Calculated properties

According to DFT-r2SCAN, magnesium tetraborate in No. 63 has a valence-band separation E_v1 − E_v2 of 0.00 eV.
According to DFT-r2SCAN, SmPd2As2 in No. 139 has a Drude plasma frequency of 4.25 eV, a root-mean-square Fermi velocity of 6.75 ×10⁵ m/s, a product of resistivity and mean free path of 19.0 ×10⁻¹⁶ Ω m², a minimum unscreened plasma frequency of 4.02 eV, a max. plasma freq. of 4.68 eV and a product of bulk resistivity and mean free path (ρ_0λ) along the optimal axis of 15.4 ×10⁻¹⁶ Ω m².